Computed values

compound & space group & case & theory & calculated gap between filled and empty levels [eV] & net spin moment of the cell [μB] & largest spin moment on one atom [μB] \\
\hline
InAlO3 & R32 & substitutional nitrogen impurity at the oxygen site (next to 2 Al and 2 In), 1 in every 24 substituted & DFT-HSE06 & 2.360 & 1 & 0.615 \\